Relaxed structures from a DFT study of Cd on In's site in InAl3P4 (P-43m)

They can include metastable forms and reference structures, such as a clean host or a free molecule. Learned potentials proposed many of the starting structures, and made any amorphous part.

A periodic cell (Al18CdIn5P24, charge +1, net moment 2 μB), relaxed in DD-RSH-CAM:
48
Lattice="-5.5794 -5.5794 5.5794 -5.5794 5.5794 5.5794 -5.5794 0 -11.1589" pbc="T T T"
P -7.041 1.455 -7.019
Al -8.343 -2.78 -5.627
In -5.571 -0.009 -5.58
Al -8.366 2.809 -5.578
P -9.641 -4.073 -4.076
P -7.045 -1.462 -4.128
P -9.702 1.476 -4.133
Al -11.201 -2.787 -2.782
Al -8.375 0.008 -2.807
Al -2.808 -0.045 -2.802
Al -11.145 2.817 -2.806
Al -5.575 2.781 -2.781
P -7.046 -4.121 -1.469
P -9.692 -1.47 -1.478
P -4.143 -1.47 -1.462
P -15.226 -1.43 -1.494
P -7.035 1.443 -1.457
P -12.597 1.461 -1.484
P -9.694 4.116 -1.45
Al -8.37 -2.796 -0.002
In -11.151 -0.002 -0.013
In -5.579 -0.005 0.006
Al -8.364 2.773 -0.003
P -7.039 4.121 1.445
P -9.695 -4.123 1.465
P -12.593 -1.465 1.452
P -7.041 -1.472 1.472
P -1.509 -1.426 1.489
P -9.697 1.447 1.453
P -4.14 1.461 1.476
Al -5.535 -2.791 2.779
Al -13.928 -0.047 2.797
Al -8.361 0.008 2.799
Al -2.814 0.019 2.813
Al -11.164 2.778 2.774
Al -5.588 2.818 2.799
P -7.101 -4.074 4.079
P -9.691 -1.46 4.119
P -4.132 -1.449 4.132
P -7.036 1.478 4.125
Al -8.395 -2.775 5.619
In -11.163 -0.007 5.569
In -5.578 0.023 5.574
Al -8.369 2.809 5.571
Cd -5.571 5.506 5.568
P -7.022 -1.447 7.019
P -9.694 1.453 7.016
Al -8.342 0.013 8.339

A periodic cell (Al18CdIn5P24, net moment 1 μB), relaxed in DD-RSH-CAM with forces of up to 0.15 eV/Å left:
48
Lattice="-5.5794 -5.5794 5.5794 -5.5794 5.5794 5.5794 -5.5794 0 -11.1589" pbc="T T T"
P -7.021 1.44 -7.038
Al -8.355 -2.764 -5.607
In -5.549 0 -5.582
Al -8.371 2.779 -5.605
P -9.684 -4.054 -4.121
P -7.028 -1.447 -4.129
P -9.699 1.462 -4.128
Al -11.188 -2.774 -2.794
Al -8.369 0.007 -2.8
Al -2.763 -0.012 -2.76
Al -11.179 2.787 -2.809
Al -5.579 2.792 -2.787
P -7.062 -4.116 -1.485
P -15.261 -1.467 -1.458
P -9.698 -1.456 -1.465
P -4.114 -1.474 -1.455
P -12.618 1.449 -1.459
P -7.032 1.454 -1.455
P -9.703 4.107 -1.469
Al -8.368 -2.783 -0.001
In -11.167 -0.004 -0.005
In -5.561 0 -0.007
Al -8.366 2.79 -0.002
P -12.615 -1.474 1.444
P -9.702 1.454 1.448
P -9.679 -4.118 1.475
P -7.034 -1.448 1.453
P -4.117 1.454 1.455
P -7.034 4.114 1.466
Al -5.56 -2.774 2.787
Al -13.968 -0.026 2.758
Al -8.366 0.006 2.793
Al -2.772 -0.014 2.771
Al -11.155 2.792 2.78
Al -5.56 2.79 2.805
P -7.04 -4.057 4.128
P -9.71 -1.445 4.122
P -4.12 -1.434 4.116
P -7.041 1.466 4.123
Al -8.379 -2.766 5.595
In -11.185 0 5.572
In -5.578 0.009 5.573
Al -8.364 2.783 5.605
Cd -5.581 5.527 5.57
P -7.04 -1.43 7.032
P -9.721 1.442 7.033
P -7.046 4.115 7.036
Al -8.386 -0.011 8.38

A periodic cell (Al18CdIn5P24, charge -1), relaxed in DD-RSH-CAM:
48
Lattice="-5.5794 -5.5794 5.5794 -5.5794 5.5794 5.5794 -5.5794 0 -11.1589" pbc="T T T"
P -7.028 1.452 -7.042
Al -8.379 -2.798 -5.563
In -5.575 -0.001 -5.594
Al -8.378 2.795 -5.606
P -9.696 -4.113 -4.118
P -7.029 -1.445 -4.125
P -9.705 1.46 -4.127
Al -11.143 -2.796 -2.806
Al -5.577 -2.781 -2.788
Al -8.37 0.008 -2.794
Al -2.777 0.024 -2.785
Al -11.183 2.796 -2.8
P -4.112 -1.456 -1.46
P -9.702 -1.446 -1.455
P -12.619 1.45 -1.451
P -7.031 1.459 -1.456
P -9.698 4.122 -1.467
P -7.029 -4.12 -1.449
Al -8.367 -2.78 -0.002
In -11.167 -0.001 -0.001
In -5.567 0 -0.008
Al -8.368 2.798 -0.002
P -9.708 -4.12 1.445
P -7.032 -1.443 1.449
P -4.116 1.45 1.446
P -12.622 -1.454 1.453
P -9.706 1.459 1.451
P -7.035 4.124 1.458
Al -11.16 -2.781 2.782
Al -5.593 -2.798 2.798
Al -13.958 0.025 2.777
Al -8.366 0.009 2.788
Al -2.777 -0.02 2.778
Al -5.555 2.794 2.793
P -7.042 -4.113 4.111
P -4.122 -1.458 4.123
P -9.705 -1.448 4.119
P -7.032 1.459 4.123
P -4.116 4.113 4.112
Al -8.355 -2.798 5.559
In -11.157 0 5.585
In -5.576 -0.005 5.574
Al -8.358 2.795 5.601
P -7.032 -1.453 7.028
P -9.706 1.451 7.038
P -7.04 4.117 7.04
Al -8.379 -0.02 8.377
Cd -11.157 -0.001 11.153

A periodic cell (Al18CdIn5P24, charge +3, net moment 2 μB), relaxed in DD-RSH-CAM:
48
Lattice="-5.5794 -5.5794 5.5794 -5.5794 5.5794 5.5794 -5.5794 0 -11.1589" pbc="T T T"
P -6.366 -0.759 -9.201
Al -8.373 0.216 -8.308
P -7.123 1.544 -6.832
Al -8.093 -2.503 -5.953
In -11.116 0.011 -5.568
In -5.588 -0.017 -5.515
Al -8.413 2.894 -5.427
P -7.123 -1.503 -4.111
P -9.708 1.468 -4.099
P -10.402 -4.789 -3.597
Al -2.791 -0.046 -2.864
Al -8.411 0.004 -2.771
Al -5.603 2.793 -2.765
Al -11.344 -2.769 -2.687
Al -10.975 2.809 -2.676
P -15.138 -1.517 -1.561
P -4.182 -1.45 -1.555
P -12.568 1.441 -1.56
P -7.099 -4.108 -1.485
P -9.742 -1.495 -1.505
P -7.036 1.423 -1.463
P -9.621 4.04 -1.218
Al -8.417 -2.8 -0.027
In -11.145 -0.01 -0.005
In -5.584 -0.026 -0.025
Al -8.28 2.684 0.111
P -7.065 -1.469 1.395
P -4.115 1.454 1.378
P -9.718 -4.099 1.479
P -12.607 -1.396 1.511
P -9.697 1.4 1.483
P -6.977 4.114 1.464
Al -5.574 -2.753 2.679
Al -11.203 2.722 2.729
Al -5.511 2.792 2.737
Al -8.368 -0.06 2.77
Al -13.96 -0.139 2.947
P -7.134 -4.012 3.974
P -4.134 -1.389 4.001
P -6.948 1.404 4.044
P -9.722 -1.445 4.113
Al -8.63 2.489 5.183
Al -8.402 -2.757 5.544
In -11.199 0.007 5.531
P -7.007 -1.479 6.957
P -9.671 1.477 6.989
Al -8.322 -0.014 8.255
Cd -11.141 0.004 10.686

A periodic cell (Al18CdIn5P24, charge +2, net moment 1 μB), relaxed in DD-RSH-CAM:
48
Lattice="-5.5794 -5.5794 5.5794 -5.5794 5.5794 5.5794 -5.5794 0 -11.1589" pbc="T T T"
P -6.365 -0.788 -9.221
Al -8.354 0.213 -8.315
P -7.125 1.519 -6.81
Al -8.1 -2.495 -5.963
In -11.115 0.003 -5.566
In -5.588 -0.018 -5.537
Al -8.41 2.882 -5.459
P -7.123 -1.506 -4.115
P -9.709 1.473 -4.1
P -10.414 -4.831 -3.576
Al -2.77 0.031 -2.856
Al -8.414 0.005 -2.775
Al -5.59 2.792 -2.78
Al -11.358 -2.801 -2.681
Al -10.975 2.814 -2.675
P -4.162 -1.436 -1.573
P -12.573 1.443 -1.562
P -7.104 -4.111 -1.484
P -15.157 -1.49 -1.524
P -9.751 -1.502 -1.515
P -7.035 1.434 -1.469
P -9.613 4.021 -1.209
Al -8.427 -2.797 -0.025
In -11.15 -0.012 -0.007
In -5.571 -0.016 -0.036
Al -8.267 2.692 0.127
P -7.058 -1.449 1.371
P -4.108 1.462 1.378
P -9.736 -4.117 1.452
P -12.611 -1.407 1.503
P -9.697 1.398 1.485
P -6.978 4.129 1.486
Al -5.621 -2.761 2.683
Al -11.202 2.728 2.734
Al -8.365 -0.064 2.768
Al -5.49 2.813 2.751
Al -13.962 -0.155 2.946
P -7.093 -4.023 4.015
P -4.141 -1.389 3.981
P -6.945 1.406 4.041
P -9.724 -1.442 4.118
Al -8.629 2.498 5.184
Al -8.38 -2.766 5.526
In -11.197 0.008 5.536
P -7.011 -1.479 6.968
P -9.674 1.49 6.995
Al -8.338 -0.026 8.269
Cd -11.171 0.008 10.696
